DFT results

r2SCAN+U gives Ba2LaMoO6 [P21/c] an rms atomic displacement of barium per Cartesian direction at 0 K of 0.040 Å, an rms atomic displacement of lanthanum per Cartesian direction at 0 K of 0.032 Å, an rms atomic displacement of molybdenum per Cartesian direction at 0 K of 0.032 Å and an rms atomic displacement of oxygen per Cartesian direction at 0 K of 0.067 Å.